Simulation summary

crystal & space group & case & theory & IP [eV] \\
\hline
CuReO₄ & Cmcm & (010) surface plane & r2SCAN+U+rVV10 & 6.19 \\
Mg₂(O₂)Cl₂ & P-3m1 & (0001) surface plane & r2SCAN+rVV10 & 8.13 \\
Y₂MgNSe₂F & P-1 & (201) surface plane & r2SCAN & 5.11 \\
Ba₂TiSnO₆ & Fm-3m & (211) surface plane & r2SCAN & 6.03 \\
ZnBe₃Se₄ & Pmn2₁ & (230) surface plane & r2SCAN+rVV10 & 6.23 \\
MgZnO2 & I-42d & (110) surface & r2SCAN & 5.77 \\
Ca7Cd2Se3S6 & P-3m1 & (01-16) surface & r2SCAN+rVV10 & 4.56 \\
TlPO₃ & P-42₁c & (001) surface plane & r2SCAN & 6.14 \\
Mg₃V₂O₈ & R-3m & (02-21) surface plane & r2SCAN & 7.75 \\
InGa₄Sb₅ & R3m & (11-20) surface plane & r2SCAN+rVV10 & 4.72 \\
Mg₄ZnO₅ & C2/c & (100) surface plane & r2SCAN+rVV10 & 4.77 \\
RbNb₃Mo₂O₁₄ & R-3m & (0001) surface plane & r2SCAN & 6.05 \\